- ordered Sn0.25Ge0.75S0.5Se0.5(11-20) (space group R3m, no. 160), film thickness 7.8 Å: PBEsol ionization energy 4.79 eV
- ordered InAs0.8Sb0.2(100) (space group Imm2, no. 44), film thickness 8.7 Å: r2SCAN ionization energy 5.06 eV
- KInS(001) (space group Cmcm, no. 63), film thickness 6.0 Å: HISS ionization energy 4.32 eV
- Sb3AsSe6 (space group P21/m, no. 11), ultrathin sheet, 2 ML: rev-vdW-DF2 ionization energy 4.91 eV